Calculated properties

crystal & symmetry & case & method & remark & result \\
\hline
Si(100)-(2×1) in the aligned arrangement of OH and H, one of each per dimer, the OH all on the same side of the row & - & recoil ejection of SiH from the surface, center-of-mass impulse on SiH along the outward normal, with its Si atom 2.04 Å below the highest atom and 3 Si-Si bonds to the substrate, cell area 1.18 nm², T = 0 K & DFT (r2SCAN) & Bader's method divides the host's own bonds unreliably & QTAIM charge of the kicked Si atom prior to the kick 0.57 e; average QTAIM charge of the Si atoms directly bonded to it before the impulse 0.28 e \\
α-cristobalite SiO2(101) with a single-silanol density of 4.9 nm⁻² & - & reaction Zr-O-H* + InMe3 → Zr-O-InMe2* + CH4 (next cycle's ligand exchange; following O-H* + ZrCl4 → O-ZrCl3* + HCl and then O-ZrCl3* + H2O → O-ZrCl2(OH)* + HCl and then O-ZrCl2(OH)* + H2O → O-ZrCl(OH)2* + HCl and then O-ZrCl(OH)2* + H2O → O-Zr(OH)3* + HCl; the grafted Zr is bonded to one O and one OH of the surface), periodic cell with a 1.63 nm² cross section & HSE06-D3(BJ)//r²SCAN+rVV10 & other bonds change too & calculated thin-slab band gap including surface states after the reaction and removal of any gaseous product 5.75 eV; E_HOMO (slab, vs. vacuum, after reaction, any gas product removed) -6.94 eV; position of the reacted slab's lowest empty electronic state relative to E_vac after release of any product gas -1.19 eV \\
In vacancy near the interface of Al2O3 on cation-terminated In0.5Ga0.5As(001) & - & 0.3 Å into the In0.5Ga0.5As from interface 2, the lower cation-terminated (001) face of In0.5Ga0.5As against Al2O3, at a site bonded to 2 As + 3 O, Fermi level at the VBM of In0.5Ga0.5As, against tetragonal In & hybrid DFT (HSE06) & one site in one model; includes a wider rearrangement of the stack; a hybrid's energy for a metal is a doubtful reference; not checked against measurements & formation energy of the defect with charge q = +2 2.78 eV; formation energy of the defect with charge q = -2 4.26 eV; formation energy of the defect with charge q = -3 5.07 eV \\
ScF3(100) at its fivefold site & - & ligand transfer F* + AlCl(CH3)2 → CH3* + AlFCl(CH3), which hands CH3 to a top Sc atom (originally bonded to 5 F; already with 1 CH3 in place of as many F), lateral cell area of 1.62 nm² & rev-vdW-DF2//r²SCAN+rVV10 & not checked against measurements; other bonds change too; the product has a lower form & energy of the separated products relative to the separated reactants 1.68 eV; E_des of the gaseous product 1.93 eV \\
HfO2 (polar orthorhombic Pca2₁) doped with Lu on 6.25% of the cation sublattice and charge-balanced by vacancies on 1.56% of O sites & - & (001)-oriented film at +2% biaxial strain, single Hf30Lu2O63 special quasirandom structure & DFT (LDA) & not checked against measurements & orientationally averaged static dielectric constant, clamped cell 22.8; out-of-plane static dielectric constant at fixed strain 22.6; one third of the trace of the optical dielectric tensor 5.09; εa at fixed strain (static, long axis) 20.2; κ along b (static, fixed strain) 25.6; polar-axis (c) static dielectric constant, strain-clamped 22.6 \\
ScAl & Pm-3m & vanadium diffusion via vacancies, substitutional on the Al site, paired with V_Al & PBEsol on r²SCAN geometries & the same calculation in r2SCAN missed its lab check; the whole cell distorts, so it may depend on the cell's size; an upper bound & activation energy of diffusion at a fixed vacancy concentration 2.81 eV \\
TiN(100) (clean surface) & - & surface Ti atom (bonded to 5 N, and to N of the adsorbate; level with the adsorbate-free surface's top heavy atom; one of 3 alike) beside the adsorbed product of the step ZrCp(NMe2)3 → Zr(C5H5)(NMe2)2* + NMe2*, at a coverage of 0.86/nm² & r²SCAN+rVV10 & the program warned about the relaxation's electronic state; the product may have lower forms & Ti-N bond length (min) 2.09 angstrom; Ti-N bond length (max) 2.16 angstrom; Ti–N(ads) bond length 2.27 angstrom \\
bare La2O3(0001) in its hexagonal polymorph & - & ordered monolayer of the sulfonic acid C4H10O3S (R-SO3H → RSO3* + H*, R = butyl, H* on a surface anion), molecular coverage 2.99 nm⁻², 2 per periodic cell & rev-vdW-DF2 & this kind of calculation missed its lab check; such tilts were far too large; includes a rearrangement of the surface & average inclination of the tails to the substrate normal 78.5 degrees \\
H interstitial in amorphous In-Mg-O (In:Mg = 5:1) & - & EF at the CBM, referenced to ½H2 & DD-PBE0 & a learned potential made the glass; not checked against measurements; some of its traps are shallow in r2SCAN, and may ionise in a larger cell & std. dev. of formation energy over sites, q = -1 0.37 eV \\
reaction Ir(cod)(Cp)* → Ir(cyclo[CCHCHCHCH])(cod)* + H* on Ir(211) precovered with 7.7 CO per nm² & - & 1.82 nm² cell, cod: 1,5-cyclooctadiene & harmonic transition-state theory on r²SCAN+rVV10//rev-vdW-DF2 & the same calculation in rev-vdW-DF2 missed its lab check on clean surfaces' barriers; the saddle has no imaginary mode on a rigid slab; the barrier may be too low, as DFT didn't follow the whole path; may be too fast, as any rise to the separated fragments isn't counted & log10(kf/s⁻¹) at 200 °C 3.4; log10(kf/s⁻¹) at 300 °C 5.0; log10(kf/s⁻¹) at 400 °C 6.1 \\
solid Mo(C5H8N2)(CO)5 (C5H8N2 has SMILES Cn1[c-][n+](C)cc1) & - & molecular crystal, space group Cc, 4 formula units per primitive cell, hypothetical packing copied from the Cr analogue & r²SCAN+rVV10//rev-vdW-DF2 & the same calculation in rev-vdW-DF2 missed its lab check on differences between like compounds & electronic energy change on sublimation (no vibrational terms) 120.5 kJ/mol; molar sublimation enthalpy Δ_subH_m(298 K) 115.1 kJ/mol \\
a-InZnO (In:Zn = 1:1) & - & O atom (of a hydroxyl; neighbours In at 2.26 Å (which has 5 O), In at 2.27 Å (6 O), In at 2.37 Å (6 O); H at 0.978 Å; 0.98 Å from the defect) at interstitial H (charge +1; as a hydroxyl; nearest metals In at 2.6 Å, In at 2.7 Å, In at 2.7 Å, In at 2.8 Å and In at 2.9 Å), 1 eV broadening applied, energy calibrant: measured ZnO peak & r²SCAN with a full core hole & not checked against measurements; a learned potential made the glass & O K-edge XANES peak height (absolute cross section, peak 1 of 2) 1.14 Mb; σ_peak (O K-edge, 2nd of 2 peaks) 0.99 Mb \\
4H-SiC & P63mc & Mg on Si's site next to a vacancy of Si, on the quasi-cubic site of Si and the quasi-cubic site of Si, net spin 0 μB at charge 0 and 1 μB at charge -1, in a metastable form at charge 0 & hybrid DFT (HSE06) & the same atoms are lower as another defect; may be a broken-symmetry spin state; from an extrapolated curve; such barriers missed their lab check, and real ones can be far lower & hole capture barrier Eb (classical, CCD, initial charge state q = -1) 0.14 eV \\
N-substituted m-phase Hf0.5Zr0.5O2 (P21/c) with an anion-site N fraction of 3.12% and a compensating O-vacancy fraction of 1.56% & - & film constrained in plane to the (001) net of the polar phase, biaxially strained by -2%, own lowest-energy orientation, alloy modeled by one Hf16Zr16O61N2 SQS & DFT (r2SCAN) & not checked against measurements & film energy relative to the polar orthorhombic phase (Pca2_1) film -52.6 meV per formula unit \\
ZrSiO4 & I41/amd & F on O's site next to a vacancy of O, charge 0, spin 1/2, about Cs symmetry, nucleus: Si with 2 O at 1.68 Å, with the most spin & PBEsol on HSE06 geometries & this charge is never the stable one; the isotropic part lacks core polarization & isotropic part of the ²⁹Si hyperfine tensor -18.4 MHz; b(²⁹Si) (A∥ = a + 2b) -44.6 MHz \\
Co thermal ALD on Co(0001) with Co(CH2CHCH2)(CO)3 as the precursor and HCHO as the co-reactant & - & doses: 10 Pa for 2 s then 100 Pa for 10 s, with 5 s purges & a mean-field microkinetic model on r²SCAN+rVV10//rev-vdW-DF2 (worse than guessing on published processes) & this model missed its lab check; the model has no sink for the precursor's carbon, so any that stays limits growth; saturation is unsure, as dense layers rebuild the surface; no growth of Co, with solid C favoured; that may be false, as this functional puts deposition too far uphill & net Co gain per ALD cycle at a substrate temperature of 100 °C 0.00 atoms/nm² \\